First-principles data

monoclinic LaVO4, spin-unpolarized
functional: r2SCAN+rVV10
ΔEf: -3.32 eV per atom

FeOF (Pmc21)
functional: r2SCAN+U
theoretical density: 4.18 g/cm³
formation energy with respect to competing phases: 67 meV atom⁻¹
experimental value: FeOF (rutile, P42/mnm): density 4.58 g/cm³ (X-ray density, X-ray cell)